Calculated properties

We ran HISS on TiHfGaAl (Pmmm) (in the TiNbGaAl lattice) and found that its calculated band gap E_g is 0.0 eV. We ran HSE06 on La2SnGe (Pm) and found that its calculated band gap E_g is 0.0 eV. We ran RS-DDH on CsO3Cl (R3m) and found that its calculated band gap E_g is 9.1 eV. When HfZrO4 (Pc) (biaxially strained by +1% in the (001) plane, cell otherwise fixed) is calculated with DSH+SOC, the calculated band gap E_g is 6.5 eV.